Computed values

compound; case; method; remark; quadrupole coupling C_Q of ⁶⁷Zn [MHz]
low-density a-InGaZnO4 (ρ = 4.75 g/cm³); Zn atom (bonded to 4 O at 1.91 to 2.03 Å), defect-free, melt-quenched sample 7; LAK on r2SCAN geometries; "such values missed their lab check; a learned potential made the glass"; 31.3